[B3LYP-D4/C-PCM with 12 explicit outer waters] monocation [HfCl(OH)2(H2O)4]⁺ in water solution, pentagonal-bipyramidal geometry, singlet state: mean Hf–Cl bond distance = 2.541 Å, average Hf–OH bond length = 2.053 Å, average Hf–OH₂ bond length = 2.259 Å, number of hydrogen bonds donated to outer-sphere water molecules = 10, number of H-bonds accepted by the solute from the outer waters = 3